When interstitial C near the interface of SiO2 on 4H-SiC(11-20) (1.3 Å into the amorphous SiO2 from interface 2, bonded to 1 C + 1 H + 1 O + 1 Si at charge +2, bonded to 1 O + 2 Si at charge -2) is calculated with HSE06 hybrid DFT (remark: one site in one model; the defect moves or rebonds away from this site), the spin-only total magnetic moment of the supercell, charge state 0 is 0.00 Bohr magnetons, the shortest bond length of the C atom, to H, charge state 0 is 1.071 angstrom and the IAO charge of the C atom, charge state 0 is -0.46 e.